{"formula": "trigonal La1 O6 Sb1 Si1", "sg": "P312, trigonal", "xc": "r2SCAN", "formation energy [eV/atom]": -2.69}
{"formula": "orthorhombic Ba1 O1 Se1 Si1 Te1", "sg": "Pna2₁, orthorhombic", "xc": "HSE06+D3", "formation energy [eV/atom]": -1.91}
{"formula": "LaAlS3", "sg": "Pnma", "xc": "PBE", "formation energy [eV/atom]": -1.62}
{"formula": "orthorhombic Ba1 Hg1 Se2", "sg": "Pnma, orthorhombic", "xc": "r²SCAN+rVV10", "formation energy [eV/atom]": -1.33}
{"formula": "triclinic Li1 Mg3 Mn2 Te6", "sg": "P1, triclinic", "xc": "r2SCAN", "formation energy [eV/atom]": -0.81}
{"formula": "rhombohedral K1 P3 Zn4", "sg": "R3̄m, rhombohedral", "xc": "LAK", "formation energy [eV/atom]": -0.47}
{"formula": "monoclinic Cs1 O6 Rb1 Ta2", "sg": "C2/m, monoclinic", "xc": "r2SCAN", "formation energy [eV/atom]": -2.86}
{"formula": "RbAu3O2", "sg": "P-3m1", "xc": "PBE", "formation energy [eV/atom]": -0.39}